We ran HISS on Ag3BiSe4 in C2/m, no. 12 and found that its theoretical band gap is 0.00 eV.
When Mo2ZrCN2 in I4/mmm, no. 139 is calculated with r2SCAN+SOC, the theoretical band gap is 0.00 eV.